Simulation summary

O vacancy with added 2 H near the interface of La-doped HfO2/SiO2 on Si(001), depth 0.2 Å in the amorphous HfO2, from interface 2 (the first interface between SiO2 and HfO2) | HSE06 (remark: one site in one model; one charge is only metastable; the passivant doesn't stay bonded at the defect; its depth differs with its charge; this method missed its lab check) | trap energy E_T − E_V for the +4/+3 transition, referenced to the Si valence band 1.70 eV | trap energy E_T − E_V for the +3/+2 transition, referenced to the Si valence band -1.03 eV